First-principles data

PBE+D3(BJ) gives NbMoSSe₃ (No. 156) a lattice constant a of 3.311 Å, a lattice constant c of 12.45 Å, a density of 6.432 g/cm³, a mean distance to the nearest neighbour of 2.518 Å, a shortest distance from Se to its first shell of neighbours of 2.543 Å and a longest distance from Se to its first shell of neighbours of 2.573 Å.
PBE+D3(BJ) predicts that Zr₂SeTe₃ (No. 187) (P3m1 site ordering, fraction of unlike pairs = 15%) has an energy of formation of -0.9 eV per atom.